## amorphous SiO2 with 4.1 OH per 100 Å² of surface, reaction O-H* + HfCl4 → O-HfCl3* + HCl at a full inhibitor layer of CF3COOH (bound by CF3COOH + OH* → C2O2F3* + H2O; 3.4 per nm²), less one molecule per cell,, lateral cell area 1.45 nm², under 10 Pa of gas
transition-state theory on r2SCAN+rVV10 results
remark: not checked against measurements; one patch of a glass that a learned potential made; the slab has a lower form; with estimated vibrations
common logarithm of the net per-site reaction rate in s⁻¹ at 150 °C, competition from other reactions ignored: 3.7
common logarithm of the net per-site reaction rate in s⁻¹ at 250 °C, competition from other reactions ignored: 3.0
common logarithm of the net per-site reaction rate in s⁻¹ at 350 °C, competition from other reactions ignored: 2.4

## NH2/NH-terminated amorphous Si3N4 (4.3 NH2/nm², 4.3 NH/nm²), reaction N-H* + Ru(EtCp)(dmpd) → N-Ru(EtCp)* + Hdmpd (Ru(EtCp)(dmpd) = (2,4-dimethylpentadienyl)(ethylcyclopentadienyl)ruthenium) at a full inhibitor layer of acetic acid (bound by AcOH + NH2* → C2H3O2* + NH3; 4.3 per nm²), less one molecule per cell,, lateral cell area 1.16 nm², under 10 Pa of gas
transition-state theory on r2SCAN+rVV10 results
remark: not checked against measurements; from a constrained structure, not a true saddle; its edge-sharing tetrahedra may be unusually reactive; one patch of a glass that a learned potential made; the slab has a lower form; with estimated vibrations
common logarithm of the net per-site reaction rate in s⁻¹ at 150 °C, competition from other reactions ignored: -27.2
common logarithm of the net per-site reaction rate in s⁻¹ at 250 °C, competition from other reactions ignored: -22.2
common logarithm of the net per-site reaction rate in s⁻¹ at 350 °C, competition from other reactions ignored: -18.7

## amorphous Al2O3 with 7.2 OH per 100 Å² of surface, reaction pyrrole → NC4H4* + H* (by N-H scission), lateral cell area 1.11 nm², under 10 Pa of gas
transition-state theory on ωB97M-V//r2SCAN+rVV10 results
remark: r2SCAN+rVV10 missed its lab check on sticking probabilities; includes a surface proton's move; one patch of a glass that a learned potential made; the product can fall back, so it assumes a further step that takes 1 s; the slab has a lower form; with estimated vibrations
common logarithm of the net per-site reaction rate in s⁻¹ at 150 °C, competition from other reactions ignored: -16.4
common logarithm of the net per-site reaction rate in s⁻¹ at 250 °C, competition from other reactions ignored: -15.9
common logarithm of the net per-site reaction rate in s⁻¹ at 350 °C, competition from other reactions ignored: -15.6
common logarithm of the net per-site reaction rate in s⁻¹ at 450 °C, competition from other reactions ignored: -15.4

## Ru (0001), bare, reaction Ru(PhEt)(Et-chd) → Ru(PhEt)* + Et-chd* (Ru(PhEt)(Et-chd) = (1-ethyl-1,4-cyclohexadiene)(ethylbenzene)ruthenium) at a full inhibitor layer of bis(dimethylamino)dimethylsilane (bound by SiMe2(NMe2)2 → SiC6H17N2* + ½ H2; 1.9 per nm²), less one molecule per cell,, lateral cell area 1.57 nm², under 10 Pa of gas
transition-state theory on r2SCAN+rVV10 results
remark: not checked against measurements; a by-product's leaving isn't counted; the product can fall back, so it assumes a further step that takes 1 s; with estimated vibrations
common logarithm of the net per-site reaction rate in s⁻¹ at 150 °C, competition from other reactions ignored: -0.7
common logarithm of the net per-site reaction rate in s⁻¹ at 250 °C, competition from other reactions ignored: -0.9
common logarithm of the net per-site reaction rate in s⁻¹ at 350 °C, competition from other reactions ignored: -1.1